DFT results

compound, system, functional, remark, mean O–Al bond distance between adsorbate and surface [Å], mean Bader (QTAIM) charge of a molecule's largest adsorbed fragment [e], dipole moment change per cell with respect to the uninhibited surface (positive end outward = positive) [e Å]
amorphous Al2O3 surface with an OH density of 7.2 nm⁻², "inhibitor layer of ethanol (bound by EtOH + OH* → C2H5O* + H2O), supercell area 1.11 nm², surface density 0.9 molecules per nm²", r²SCAN+rVV10, one patch of a glass that a learned potential made; the slab has a lower form, 1.86, -0.87, 0.06